Simulation summary

CdS (space group Pm-3n) by hybrid DFT (HSE06) -> theoretical least direct gap 2.33 eV, theoretical band gap with spin-orbit coupling 2.31 eV; vs observed: CdS (P63mc): band gap = 2.5 eV (298 K); CdS (wurtzite, P63mc): band gap = 2.5 eV (bulk)
Sc3Ge (space group P42/n) by DFT (r2SCAN) -> formation energy -0.57 eV/atom
BaAg2TiF8 (space group P2/m) by DFT (r2SCAN) -> theoretical band gap 2.18 eV
CuSbOTe (space group Pbcm), 121Sb Mössbauer spectroscopy by DFT (r2SCAN) -> mean isomer shift against InSb -6.04 mm/s